Simulation summary

GaAlH4S2BrCl5 (space group P1, no. 1)
functional: r²SCAN+rVV10
volume: 21.3 Å³/atom

magnesium bismuth antimonide (Mg5Bi2Sb8) (space group I4122, no. 98), temperature: 900, bands: hse06, doping: 19
functional: Boltzmann transport in two models of scattering (r²SCAN's bands fitted to HSE06's, with spin-orbit coupling)
two-signed Seebeck coefficient at 900 K: -282 μV/K

perovskite HoCrO3
functional: r²SCAN+U
formation energy: -3.27 eV/atom

AlF3 (space group P6322)
functional: r2SCAN meta-GGA
remark: without LO-TO splitting
highest zone-center phonon: 643 cm-1